crystal; symmetry; method; least pitch of two waveguides at 450 nm [nm]
Bi2InTaO7; No. 74; MPB, on r2SCAN with the gap of HSE06; 508
Y4Zr3O12; No. 2; MPB, on r2SCAN with the gap of HSE06; 802
double perovskite Ba2MgWO6; No. 225; MPB, on r2SCAN with the gap of HSE06; 701
RbPaO3; No. 221; MPB, on r2SCAN with the gap of HSE06; 857
InGa2AlO6; No. 15; MPB, on r2SCAN with the gap of HSE06; 976
ordered In0.125Al0.875N; No. 8; MPB, on r2SCAN with the gap of HSE06; 724
tetragonal perovskite SrSnO3; -; MPB, on r2SCAN with the gap of HSE06; 880
κ-Ga2O3; Pna21; MPB, on r2SCAN with the gap of HSE06; 925
Ra3WO6; Fm-3m; MPB, on r2SCAN with the gap of HSE06; 739
SrLaInO4; No. 29; MPB, on r2SCAN with the gap of HSE06; 829
Ba2YTaO6; No. 225; MPB, on r2SCAN with the gap of HSE06; 787
Sr2BiTaO6; C2/m; MPB, on r2SCAN with the gap of HSE06; 615